First-principles data

HfF4(100), reaction Hf(OCH3)3* + F* → Hf vacancy + HfF(OCH3)3(g) at a top Hf atom (originally bonded to 6 F), 1.52 nm² cell by HSE06-D3(BJ)//r²SCAN+rVV10 (remark: not checked against measurements; a state may be metastable) -> desorption energy of the etch product 3.83 eV